Computed values

Compound  Space group  Case  Method  Result
W2SeTe3  P2/m, #10  sheet, 4-layer slab  r2SCAN+rVV10  mean distance to the closest neighbouring atom 2.628 Å; out-of-plane distance between the outermost atoms 24.58 Å; mean interlayer d-spacing 6.982 Å
AgIn3 intermetallic  P-6m2, #187  (11-20) face, 6.5 Å thick layer  r²SCAN  mean distance to the closest neighbouring atom 2.836 Å; vertical distance between the film's topmost and bottommost nuclei 4.924 Å; shortest interatomic distance 2.810 Å
titanium tin antimonide Ti6SnSb2  -  (10-10) film, ~12 Å thick, indexed on the ordered crystal's axes, outermost Ti replaced by Zr  PBEsol  mean distance to the closest neighbouring atom 2.739 Å; out-of-plane distance between the outermost atoms 10.99 Å; d_NN between a substituted site and the rest of the film 2.916 Å
PdNiSn intermetallic  P-62m, #189  (10-10) face, 18.4 Å thick layer  r²SCAN  mean distance to the closest neighbouring atom 2.585 Å; vertical distance between the film's topmost and bottommost nuclei 16.63 Å; shortest interatomic distance 2.526 Å